DD-PBE0 predicts that F on O's site in amorphous InGaZnO4 of low density (5.53 g/cm³) (at an O site originally bonded to Ga at 1.86 Å, Zn at 1.96 Å, In at 2.11 Å) (remark: a learned potential made the glass; not checked against measurements; one site in one model) has an energy of the oxygen vacancy filling reaction with half a molecule of F₂ (defect charge 0 unfilled and +1 filled, Fermi level at the conduction band minimum, negative if favoured) of -4.18 eV and an energy of the oxygen vacancy filling reaction with half a molecule of F₂ (defect charge +2 unfilled and +1 filled, Fermi level at the conduction band minimum, negative if favoured) of -5.18 eV.